Simulation summary

At the r2SCAN+rVV10 on r2SCAN geometries level, (001) cleavage with B occupying interstitial sites on the fracture plane in MoSi₂ (I4/mmm) (C11b structure, 2.44 B per nm² or 1 per 4 primitive cells of the plane, neutral cell, cut between atomic planes 1.33 Å apart, with Si outermost on both sides) (remark: not checked against measurements) shows a change in the rigid work of separation per B atom (from the pure crystal's) of -1.85 eV, a peak traction (in rigid separation, estimated at r2SCAN's peak opening) of 33.2 GPa and a relative change in the peak traction (from the pure crystal's, estimated at r2SCAN's peak opening) of -8.7 %.